Simulation summary

Formula; Space group; Method; Calculated E_g [eV]; experiment
Ti4Ag; I4/mmm; optB86b-vdW; 0.00; -
InN; F-43m; DFT-HSE06; 0.53; band gap = 0.61 eV (zincblende, direct)